Calculations on GeLi2Se3 [Imm2] (ε_biax = -1% in the (001) plane) with GGA-PBEsol yield a mean atomic volume of 23.0 Å3/atom.
Calculations on Mg2Sc2Zr [I4/mmm] with GGA-PBEsol yield a mean atomic volume of 22.8 Å3/atom.